First-principles data

| compound | space group | experiment | functional | formation energy from the elements [eV atom⁻¹] |
|---|---|---|---|---|
| scandium hydroxide | R-3 | Sc(OH)3 (Im-3): formation enthalpy -1363.6 kJ/mol (298 K) | DFT-HSE06 | -2.02 |
| zirconium gallium nitride Zr2GaN | P63/mmc | - | r²SCANh | -1.29 |